Calculated properties

Crystal	Symmetry	Case	Method	Result	lab value
zinc blende beryllium telluride	-	-	evGW0 from r²SCAN	minimum direct band gap (evGW0) 5.17 eV	smallest direct gap = 4.1 eV (298 K)
monoclinic La2AuP2O	C2/m	(001) slab	DFT-r2SCAN	surface formation energy 1.00 J/m2	-
monoclinic LiCuSnO4	C2/m	-	DFT-r2SCAN	mass of O2 liberated in step 1 per unit mass of starting material 3.2 %	-
Ruddlesden–Popper Sr3Ti2O7	-	(110) slab	r²SCAN+rVV10	surface formation energy 1.29 J/m2	-